Q: What does rVV10 give for In₄TeSeS₂ in R3m?
A: The formation energy is -0.47 eV/atom.

Q: What does vdW-DF-C09 give for RbMg₄Sb₃ in R3̄m?
A: The formation energy is -0.48 eV/atom.

Q: What does rVV10 give for ordered BeSe₀.₇₅S₀.₂₅ in I4mm?
A: The formation energy is -0.71 eV/atom.

Q: What does r2SCAN meta-GGA give for Cd7Se5Te2 in R3m?
A: The formation energy is -0.69 eV/atom.

Q: What does AM05 give for Li₂ScGaS₄ in I4̄ (remark: doubtful: it includes the strain energy of another functional's geometry)?
A: The formation energy is -1.24 eV/atom.

Q: What does r2SCAN meta-GGA give for ordered Cs₀.₇₅Rb₀.₂₅I in Cmmm?
A: The formation energy is -1.88 eV/atom.

Task: estimate the r2SCAN+D3(BJ)-ATM result for Mg₂CdZnSe₄ in Amm2 (remark: doubtful: it includes the strain energy of another functional's geometry).
Answer: formation energy -1.11 eV/atom

Q: What does BEEF-vdW give for ordered Sc₂Te₁.₇₅S₁.₂₅ in C2 (remark: doubtful: it includes the strain energy of another functional's geometry)?
A: The formation energy is -1.49 eV/atom.

Q: What does DFT (PBEsol) give for LaAg3Al2 in Cmmm?
A: The formation energy is -0.37 eV/atom.

Task: estimate the PET-OMAD-S (machine-learned potential) result for AgIn₂Sb in Cm.
Answer: formation energy 0.07 eV/atom

Task: estimate the MS2 result for NbRu3B in Pm-3m.
Answer: formation energy -0.23 eV/atom

Q: What does HSE06 hybrid DFT give for Sr₈RuPt₃ in Pm3̄m?
A: The formation energy is -0.35 eV/atom.

Q: What does HSE06 hybrid DFT give for La4Pt4SbP3 in Imm2?
A: The formation energy is -1.53 eV/atom.

Task: estimate the vdW-DF2 result for TaAgGa in P4/nmm (remark: doubtful: it includes the strain energy of another functional's geometry).
Answer: formation energy 0.20 eV/atom

Task: estimate the PET-OMAD-S (machine-learned potential) result for TaMoN2 in P321.
Answer: formation energy -0.93 eV/atom

Q: What does DFT-LDA give for Zr2VIn in P4/mmm?
A: The formation energy is -0.14 eV/atom.

Task: estimate the SCAN result for CdSnBi2 in I-42d (remark: doubtful: it includes the strain energy of another functional's geometry).
Answer: formation energy 0.04 eV/atom

Q: What does PBEsol+D3(BJ) give for In₃B₂NP₄ in R3m (remark: doubtful: it includes the strain energy of another functional's geometry)?
A: The formation energy is 0.14 eV/atom.

Task: estimate the vdW-DF result for Pb₂SnSSe₂ in Imm2.
Answer: formation energy -0.68 eV/atom

Q: What does rev-vdW-DF2 give for Zr₂AgZn₆ in P6/mmm (remark: doubtful: it includes the strain energy of another functional's geometry)?
A: The formation energy is -0.20 eV/atom.

Q: What does DFT (PBEsol) give for Zr₃NbGa₂C₂ in P3m1?
A: The formation energy is -0.75 eV/atom.

Task: estimate the DFT (PBEsol) result for InAl₄As₃Sb₂ in Imm2.
Answer: formation energy -0.23 eV/atom

Task: estimate the DFT (PBEsol) result for ordered MgTe₀.₂₅Se₀.₇₅ in P6₃mc.
Answer: formation energy -1.11 eV/atom

Task: estimate the r2SCAN meta-GGA result for Ru4Zn2AlGe in P4/mmm.
Answer: formation energy -0.23 eV/atom

Q: What does WC give for ZrSn2O6 in P-31m (remark: doubtful: it includes the strain energy of another functional's geometry)?
A: The formation energy is -2.18 eV/atom.

Task: estimate the r2SCAN+D3(BJ)-ATM result for YTiHfIr₂ in I4̄m2.
Answer: formation energy -0.87 eV/atom

Task: estimate the DFT-LDA result for NbNi₄ in I4/m (remark: doubtful: it includes the strain energy of another functional's geometry).
Answer: formation energy -0.24 eV/atom

Q: What does r2SCAN meta-GGA give for NaScS₂ in R3m?
A: The formation energy is -2.00 eV/atom.

Task: estimate the r2SCAN+SOC result for Pb₃HgS₄ in P4/mmm.
Answer: formation energy -0.42 eV/atom

Q: What does DFT-LDA give for Ti₃InB in Pm3̄m?
A: The formation energy is -0.45 eV/atom.

Q: What does TM give for WPt₂Cu in P4/mmm?
A: The formation energy is -0.24 eV/atom.

Task: estimate the HSE06 hybrid DFT result for Hf₂PtPd in Cmmm (remark: doubtful: it includes the strain energy of another functional's geometry).
Answer: formation energy -0.91 eV/atom